Computed values

Formula, Case, Method, Shortest In-In distance within the cluster [Å], Shortest distance to a surface Te atom [Å], Net Bader charge on the cluster [e], Net Hirshfeld spin moment on the cluster [μB], Adhesion energy against the free cluster frozen in this shape (positive if bound) [eV]
a 6-atom In cluster on monolayer MoTe2, lowest flat-lying form, r2SCAN+rVV10, 2.97, 2.93, 0.53, 0.0, 2.69